Computed values

compound  space group  case  functional  remark  result
CsZnAs  P-6m2  on the lattice of CsZnP  r2SCAN  -  calculated direct gap Eg,dir 0.964 eV
monoclinic Hf2AlC  #12  -  optB88-vdW  -  electronic DOS in a window of about ±0.4 eV centered on the Fermi energy 0.310 states/eV per atom
monoclinic Sn2GePb5  #6  +3% biaxial strain in the (001) plane  r2SCAN  -  V/N 39 A^3/atom
hexagonal LaCuAs  #194  -  PBEsol  -  formation enthalpy -1.0 eV/atom
tetragonal Ta4AlSi  #97  -  rSCAN  -  formation enthalpy -0.4 eV/atom
tetragonal Cs2SeI4  #139  +1.5% biaxial strain in the (001) plane  PBEsol  without LO-TO splitting  top zone-centre optical mode 151 cm⁻¹
tetragonal PtS  #84  -1.5% uniaxial strain along [110]  PET-MAD-S 1.6 (machine-learned potential)  -  lowest zone-center optical phonon frequency (negative if imaginary) 84.45 cm⁻¹
trigonal SrCoO6I  #149  -  HSE06  -  ρ_calc 5.195 g/cc; average nearest-neighbor distance ⟨dNN⟩ 1.951 Å; a-axis lattice constant 4.999 Å; c-axis lattice parameter 5.456 Å; average nearest-neighbor distance at the 6-coordinate Co site 1.905 Å
rhombohedral K2CdSnBr6  #146  -  PET-MAD-S 1.6 (machine-learned potential)  without LO-TO splitting  top zone-centre optical mode 159 cm⁻¹
tetragonal BeCdSn2Sb4  #121  -  MACE-MPA-0 (machine-learned potential)  -  formation enthalpy 0.0 eV/atom
tetragonal AgGeSeF  #129  -  N12  -  V/N 17 A^3/atom
Ni4Zn3Al  I4/mmm  at 2.5 GPa  SevenNet-0 (machine-learned potential)  -  V/N 12 A^3/atom
trigonal BaFeSeO6  #149  -  SevenNet-l3i5 (machine-learned potential)  -  bulk modulus 85 GPa
trigonal Ti2Zr3S4Se6  #156  -  r2SCAN+rVV10  -  formation enthalpy -1.6 eV/atom
rhombohedral Si3Ge7  #160  +1% biaxial strain in the (0001) plane  HSE06  -  calculated direct gap Eg,dir 0.947 eV; elastic strain energy 2.672 meV/atom; average in-plane stress (tensile positive) 1.909 GPa
orthorhombic GeSi5  #36  -  r2SCAN  -  vt (polycrystal) 4.399 km/s; elastic Debye temperature θD 518.0 K
Ba3HfTiSnO9  P3m1  -  PBEsol  -  static relative permittivity 41
tetragonal TiZn2Si  #123  -  PET-OMat-S (machine-learned potential)  -  bulk modulus 113 GPa
orthorhombic PtCu3  #65  -  r2SCAN+D3(BJ)-ATM+SOC  -  electronic DOS in a window of about ±0.2 eV centered on the Fermi energy 0.339 states/eV per atom; Fermi velocity averaged over the Fermi surface 6.562 10⁵ m/s
tetragonal Fr2CsH3  #139  -  LDA+SOC  without LO-TO splitting  top zone-centre optical mode 622 cm⁻¹
TaNbCo6Al4  I4/mmm  -2.25% biaxial strain in the (001) plane, other dimensions held  r2SCAN  -  lowest zone-center optical phonon frequency (negative if imaginary) 112.3 cm⁻¹
Ba2ZrGeO6  Fm-3m  on the lattice of Ba2ZrSnO6  DD-RSH-CAM+SOC  -  calculated band gap 5.8 eV
SnPb3STeSe2  Pmm2  +1% uniaxial strain along [100]  r2SCAN  -  a-axis lattice constant 4.406 Å; b lattice parameter 8.669 Å; c-axis lattice parameter 6.315 Å; ρ_calc 7.284 g/cc; average nearest-neighbor distance ⟨dNN⟩ 2.935 Å; distance from selenium to the closest atom in its first coordination shell 3.012 Å
tetragonal VIrRh2  #123  -  SG4  -  calculated band gap 0.0 eV